{"formula": "LaTeI", "sg": "Pmmn", "xc": "r²SCAN", "density [g/cm³]": 4.78, "energy above competing phases [meV/atom]": 37, "cohesive energy [eV/atom]": 4.29}
{"formula": "Pd4In2S", "sg": "P4/mmm", "xc": "r²SCAN", "spin polarisation of the current, negative for the minority spin [%]": 0.0}